{"compound": "isolated Al atom adsorbed on the basal plane of single-layer 1T-SnS2", "system": "no reaction with the surface", "method": "r²SCAN+rVV10", "remark": "this method missed its lab check; the intact adatom is only metastable", "adatom adsorption energy vs. free atom, sign chosen so that positive means bound [eV]": 2.43}
{"compound": "single Mg atom adsorbed on the bare (-111) surface of monoclinic HfO2", "system": "no reaction with the surface", "method": "r²SCAN+rVV10", "remark": "this method missed its lab check; rests on an intact structure that is metastable against reacting with the surface", "adatom adsorption energy vs. free atom, sign chosen so that positive means bound [eV]": 0.99}
{"compound": "single Co adatom on bare Si0.5Ge0.5(100), with buckled dimers (p(2×2))", "system": "surface reaction allowed", "method": "PBEsol", "remark": "the same calculation in r2SCAN+rVV10 missed its lab check; an atom lies within the surface; it reacts with the surface, and a lower structure may well be missing", "adatom adsorption energy vs. free atom, sign chosen so that positive means bound [eV]": 5.43}
{"compound": "a single Sb adatom on θ-TaN(0001), with a full layer of NH in the places of the next N", "system": "unreacted with the surface", "method": "r²SCAN+rVV10", "remark": "this method missed its lab check; the program warned about an electronic state; the slab's magnetism may be an artefact; an idealized termination", "adatom adsorption energy vs. free atom, sign chosen so that positive means bound [eV]": 0.90}
{"compound": "isolated Ti adatom on single-layer MoTe2", "system": "no reaction with the surface", "method": "rev-vdW-DF2", "remark": "the same calculation in r2SCAN+rVV10 missed its lab check", "adatom adsorption energy vs. free atom, sign chosen so that positive means bound [eV]": 2.02}
{"compound": "a single Al adatom on bare TiC(100)", "system": "unreacted with the surface", "method": "PBEsol", "remark": "the same calculation in r2SCAN+rVV10 missed its lab check", "adatom adsorption energy vs. free atom, sign chosen so that positive means bound [eV]": 2.91}
{"compound": "a single Fe adatom on Mo(110)", "system": "unreacted with the surface", "method": "RPBE", "remark": "the same calculation in r2SCAN+rVV10 missed its lab check", "adatom adsorption energy vs. free atom, sign chosen so that positive means bound [eV]": 3.77}
{"compound": "Nb/β-Mo2N(001) (single adatom, clean surface)", "system": "no reaction with the surface", "method": "RPBE", "remark": "the same calculation in r2SCAN+rVV10 missed its lab check", "adatom adsorption energy vs. free atom, sign chosen so that positive means bound [eV]": 4.60}
{"compound": "isolated Mn adatom on single-layer MoSe2", "system": "no reaction with the surface", "method": "r²SCAN+rVV10", "remark": "this method missed its lab check", "adatom adsorption energy vs. free atom, sign chosen so that positive means bound [eV]": 0.88}
{"compound": "single Bi adatom on the adsorbate-free W-terminated WC(0001) face", "system": "no reaction with the surface", "method": "r²SCAN+rVV10", "remark": "this method missed its lab check", "adatom adsorption energy vs. free atom, sign chosen so that positive means bound [eV]": 4.18}
{"compound": "single Ni adatom on α-cristobalite SiO2(101) with 2.4 OSiMe3 and 2.4 OH per nm²", "system": "no reaction with the surface", "method": "PBEsol", "remark": "the same calculation in r2SCAN+rVV10 missed its lab check; may include a change of the surface itself; an atom lies within the surface; rests on an intact structure that is metastable against reacting with the surface", "adatom adsorption energy vs. free atom, sign chosen so that positive means bound [eV]": 2.41}
{"compound": "single Re atom adsorbed on the H-passivated Si(100)-2×1 surface with one H per dimer atom", "system": "surface reaction allowed", "method": "PBEsol", "remark": "the same calculation in r2SCAN+rVV10 missed its lab check; an atom lies within the surface; it reacts with the surface, and a lower structure may well be missing", "adatom adsorption energy vs. free atom, sign chosen so that positive means bound [eV]": 6.17}
{"compound": "Sn/Ir(111) (single adatom)", "system": "no reaction with the surface", "method": "RPBE", "remark": "the same calculation in r2SCAN+rVV10 missed its lab check", "adatom adsorption energy vs. free atom, sign chosen so that positive means bound [eV]": 4.08}
{"compound": "a single In adatom on bare GaAs(110)", "system": "unreacted with the surface", "method": "rev-vdW-DF2", "remark": "the same calculation in r2SCAN+rVV10 missed its lab check", "adatom adsorption energy vs. free atom, sign chosen so that positive means bound [eV]": 1.91}
{"compound": "isolated Mn atom adsorbed on the basal plane of single-layer 1T-HfS2", "system": "no reaction with the surface", "method": "r²SCAN+rVV10", "remark": "this method missed its lab check", "adatom adsorption energy vs. free atom, sign chosen so that positive means bound [eV]": 2.40}
{"compound": "a single Sb adatom on bare TaC(100)", "system": "unreacted with the surface", "method": "PBEsol", "remark": "the same calculation in r2SCAN+rVV10 missed its lab check", "adatom adsorption energy vs. free atom, sign chosen so that positive means bound [eV]": 3.60}